Simulation summary

Task: estimate the HSE06 result for Ti3NbC2N2 in R3m, No. 160.
Answer: density of states within about 0.4 eV of the Fermi level 0.284 states/eV per atom

Task: estimate the HISS result for the (110) face of Ta2SnO6 in C2/m, No. 12 (t_film = 10.6 Å).
Answer: electron affinity 4.05 eV

Task: estimate the r2SCAN result for the (111) face of Cs2CeI6 in Fm-3m, No. 225 (t_film = 20.3 Å).
Answer: ionization energy 6.01 eV

Task: estimate the r2SCAN result for KAg2 in P63/mmc, No. 194.
Answer: energy of formation 0.01 eV/atom

Task: estimate the EAM (force field) result for NiPd3Al4Pb4 in P-43m, No. 215.
Answer: highest zone-centre vibration of the computed cell 180.4 cm⁻¹ and energy of mixing from NiAlPb and PdAlPb in the F-43m structure 1.382 meV/atom

Q: What does r2SCAN give for K2SnSeTe in P-1, No. 2?
A: The computed widest gap near the Fermi level is 1.076 eV and the computed gap between filled and empty levels is 1.076 eV.

Q: What does vdW-DF3-opt2 give for the (100) surface of BaAu2ZnIn in I-4m2 (9.0 Å film) (remark: doubtful: it includes the strain energy of another functional's geometry)?
A: The surface energy is 0.80 J/m2.

Q: What does HSE06 give for the (11-20) face of CaLaPTe in R3m, No. 160 (t_film = 15.1 Å)?
A: The surface energy is 0.91 J/m2.